| compound | symmetry | case | method | remark | result |
|---|---|---|---|---|---|
| B2 NiMn | #221 | - | PBEsol | - | density of states within about 0.2 eV of the Fermi level 0.763 states/eV per atom; spin polarisation near the Fermi level -66.15 %; largest spin moment on one atom 3.340 μB |
| O1-CoO2 | P-3m1 | sheet, 4 layers | LDA (VWN) | - | density of states within about 0.2 eV of the Fermi level 0.893 states/eV per atom; spin polarisation near the Fermi level -43.26 %; largest spin moment on one atom 0.598 μB |
| (111) cubic iron surface | #225 | 3.9 Å film | PBE | doubtful | density of states within about 0.2 eV of the Fermi level 1.947 states/eV per atom |
| rhombohedral IrPt | #166 | - | LDA | - | density of states within about 0.2 eV of the Fermi level 1.304 states/eV per atom; mean Fermi velocity 5.008 10⁵ m/s |
| orthorhombic MoPt2 | #71 | - | optB88-vdW | - | density of states within about 0.2 eV of the Fermi level 0.597 states/eV per atom; mean Fermi velocity 5.495 10⁵ m/s |
| cubic FeCo2Si | #225 | - | PBEsol | doubtful | density of states within about 0.2 eV of the Fermi level 0.873 states/eV per atom; spin polarisation near the Fermi level -57.20 % |
| orthorhombic Ba2GeSi | #38 | - | WC | - | density of states within about 0.2 eV of the Fermi level 0.342 states/eV per atom |
| In | - | (001) film, about 13 Å thick | PBE | doubtful | density of states within about 0.2 eV of the Fermi level 0.642 states/eV per atom |
| (010) orthorhombic PtPd3Ni2Si3 surface | #38 | 10.6 Å film | PBEsol | - | density of states within about 0.2 eV of the Fermi level 0.322 states/eV per atom |
| (110) orthorhombic TiVGe2Si2 surface | #22 | 10.3 Å film | r2SCAN | - | density of states within about 0.2 eV of the Fermi level 0.623 states/eV per atom |
| (11-20) hexagonal FeCo surface | #187 | 6.1 Å film | PBE | doubtful | density of states within about 0.2 eV of the Fermi level 2.441 states/eV per atom |
| hexagonal PdAg3 | #187 | - | r2SCAN | - | density of states within about 0.2 eV of the Fermi level 0.333 states/eV per atom; mean Fermi velocity 9.271 10⁵ m/s |
| hcp Al | P63/mmc | (10-10) surface, 9.8 Å film | PBEsol | - | density of states within about 0.2 eV of the Fermi level 0.457 states/eV per atom |
| rhombohedral SnMgTiTe4 | #160 | isolated sheet, 2 layers | rVV10 | - | density of states within about 0.2 eV of the Fermi level 0.511 states/eV per atom; spin polarisation near the Fermi level 55.11 %; largest spin moment on one atom 0.487 μB |
| WMo | Cmmm | (010) surface, 4.5 Å film | r²SCAN+rVV10 | - | density of states within about 0.2 eV of the Fermi level 0.929 states/eV per atom |
| (001) rocksalt titanium carbide surface | - | 6.4 Å film | PBEsol | - | density of states within about 0.2 eV of the Fermi level 0.196 states/eV per atom |
| (010) monoclinic Nb4As3P surface | #8 | 3.4 Å film | PBEsol | - | density of states within about 0.2 eV of the Fermi level 1.028 states/eV per atom |
| (110) face-centered cubic actinium surface | - | 9.8 Å film | LDA | doubtful | density of states within about 0.2 eV of the Fermi level 1.938 states/eV per atom |
| AlB2-type hafnium diboride | - | - | PBEsol | - | density of states within about 0.2 eV of the Fermi level 0.100 states/eV per atom |
| (10-10) hexagonal gold monosulfide surface | #186 | 13.2 Å film | PBEsol | - | density of states within about 0.2 eV of the Fermi level 0.692 states/eV per atom |
| Ru2CuAl6 | C2/m | (100) surface, 8.4 Å film | PBEsol | - | density of states within about 0.2 eV of the Fermi level 0.364 states/eV per atom |
| HfN | P63/mmc | (10-10) surface, 8.1 Å film | PBEsol | - | density of states within about 0.2 eV of the Fermi level 0.343 states/eV per atom |
| tetragonal CsK | #123 | - | PBEsol+D3(BJ) | - | density of states within about 0.2 eV of the Fermi level 0.922 states/eV per atom; mean Fermi velocity 4.777 10⁵ m/s |
| (010) orthorhombic NbWMo surface | #42 | 6.7 Å film | PBE | - | density of states within about 0.2 eV of the Fermi level 1.014 states/eV per atom |
| PtTe2 | P-3m1 | (10-10) surface, 14.0 Å film | PBE | - | density of states within about 0.2 eV of the Fermi level 0.377 states/eV per atom |
| rhombohedral NbSTe | #160 | isolated sheet, 2 layers | LDA | - | density of states within about 0.2 eV of the Fermi level 0.868 states/eV per atom |
| PtNiZn2 | - | slab model of the (110) surface, about 9 Å thick ({101} on the underlying tetragonal axes), with Pd for the outermost Ni | r2SCAN | doubtful | density of states within about 0.2 eV of the Fermi level 0.307 states/eV per atom |
| lautite (CuAsS) | - | (010)-oriented surface, 7.5 Å film | r2SCAN | - | density of states within about 0.2 eV of the Fermi level 0.274 states/eV per atom |
| (100) orthorhombic calcium ruthenium trioxide surface | #62 | 8.3 Å film | r2SCAN | doubtful | density of states within about 0.2 eV of the Fermi level 0.224 states/eV per atom |
| monoclinic CuF2 | P21/c | (010) surface, 9.3 Å film | PBEsol | - | density of states within about 0.2 eV of the Fermi level 0.891 states/eV per atom |
| trigonal Si2GeSn | #156 | - | PBEsol | doubtful | density of states within about 0.2 eV of the Fermi level 0.066 states/eV per atom |
| HgSnSe3 | P3m1 | sheet, 3 layers | PBEsol+D3 | - | density of states within about 0.2 eV of the Fermi level 0.463 states/eV per atom |